Computed values

Calculations on an I atom (in I3Si; bonded to Si) of reacted SiI4 (split into I3Si (on Hf and O) and I (on Hf)) on HfO2(-111) (monoclinic, clean surface) (surface concentration Γ = 0.76 nm⁻²) with PBEsol ΔSCF on r²SCAN+rVV10 geometries (remark: not checked against measurements; other products may be lower) yield an I 3d5/2 binding energy minus that of I bonded to Si in gaseous SiI4 of -0.60 eV.